crystal, space group, case, functional, remark, isotropic ¹⁷⁷Hf hyperfine coupling a [MHz], axial ¹⁷⁷Hf hyperfine coupling b (A∥ = a + 2b) [MHz]
monoclinic HfO2, P21/c, "interstitial Au, charge +2, spin 1/2, about Ci symmetry, nucleus: Hf with 7 O at 2.02 to 2.26 Å and 1 Au at 2.61 Å, 2.61 Å from the atom with the most spin, mean of 2 alike", PBEsol on HSE06 geometries, hardly checked against measurements for such a metal; this charge is never the stable one; the isotropic part lacks core polarization, -6.42, -0.31
zircon-type HfSiO4, -, "phosphorus-on-silicon substitution, charge 0, spin 1/2, about C2 symmetry, nucleus: Hf with 8 O at 2.11 to 2.28 Å, 3.72 Å from the atom with the most spin, mean of 2 alike", DD-PBE0 on HSE06 geometries, this charge is never the stable one; the isotropic part lacks core polarization, 5.10, 0.32
HfZrO4, Pc, "oxygen divacancy, polar orthorhombic phase, Hf and Zr in alternate (001) planes, charge -1, spin 1/2, on the O site with 2 Hf and 2 Zr at a mean 2.19 Å and the O site with 2 Hf and 2 Zr at a mean 2.19 Å, about C1 symmetry, nucleus: Hf with 6 O at 2.04 to 2.23 Å, 3.86 Å from the atom with the most spin", DD-PBE0 on HSE06 geometries, hardly checked against measurements for such a metal; this charge is never the stable one; the isotropic part lacks core polarization, 51.9, 4.27